| formula | case | theory | remark | shift of the top interface's electron barrier from the unmodified interface's [eV] |
|---|---|---|---|---|
| a shorted capacitor of wurtzite Al0.67Sc0.33N (0001) between Mo(110) electrodes | 8 cation planes thick, ordered alloy with zigzag chains of the rarer cation, bcc Mo strained to fit the film, abrupt single-domain model, with Al in place of the metal of the electrode's first plane at its top interface, polarized away from the top interface | r2SCAN+rVV10 | not checked against measurements; an electrode reconstructed | -0.32 |